Computed values

Task: estimate the DFT (LDA) result for Zr$_{8}$CuNiGa$_{2}$ (#89).
Answer: density of states within about 0.4 eV of the Fermi level 1.169 states/eV per atom

Task: estimate the DFT (LDA) result for Al incorporated on the B sublattice ($\mathrm{Al_{B}}$) (6-fold site) in oP10-iron tetraboride (substitution level 1/32).
Answer: density of states within about 0.4 eV of the Fermi level 0.365 states/eV per atom

Q: What does rev-vdW-DF2 give for Nb incorporated on the Ta sublattice ($\mathrm{Nb_{Ta}}$) in Ta$_{2}$WN$_{3}$ (#157) (substitution level 1/12) (remark: doubtful: the cell's symmetry or starting geometry may have kept it from a lower structure)?
A: The density of states within about 0.4 eV of the Fermi level is 0.515 states/eV per atom.

Q: What does hybrid DFT (HSE06) give for a neutral Nb-site vacancy ($\mathrm{V_{Nb}}$) (site 2 of 2) in Ti$_{4}$Nb$_{3}$N$_{7}$ (#12) (42-atom simulation cell)?
A: The density of states within about 0.4 eV of the Fermi level is 0.271 states/eV per atom.

Q: What does rVV10 give for Sb incorporated on the S sublattice ($\mathrm{Sb_{S}}$) (site 4 of 4) in V$_{2}$TaMoS$_{8}$ (#187) (substitution level 1/24)?
A: The density of states within about 0.4 eV of the Fermi level is 0.435 states/eV per atom, the spin polarisation near the Fermi level is -20.84 %, the net spin moment of the cell is 4.278 μB and the largest spin moment on one atom is 0.790 μB.

Q: What does hybrid DFT (HSE06) give for a neutral Sc-site vacancy ($\mathrm{V_{Sc}}$) in Sc$_{2}$ZrGaN (#123) (30-atom simulation cell)?
A: The density of states within about 0.4 eV of the Fermi level is 0.376 states/eV per atom.

Q: What does DFT (r2SCAN) give for a neutral Co-site vacancy ($\mathrm{V_{Co}}$) (next to 9 Co and 3 Pd) in Co$_{3}$PtPd (#160) (35-atom simulation cell)?
A: The density of states within about 0.4 eV of the Fermi level is 0.890 states/eV per atom, the spin polarisation near the Fermi level is -66.03 %, the net spin moment of the cell is 43.23 μB and the largest spin moment on one atom is 2.142 μB.

Q: What does HISS give for a neutral Pd-site vacancy ($\mathrm{V_{Pd}}$) (next to 4 As) in Zr$_{3}$Pd$_{3}$NiAs$_{4}$ (#6) (33-atom simulation cell)?
A: The density of states within about 0.4 eV of the Fermi level is 0.139 states/eV per atom.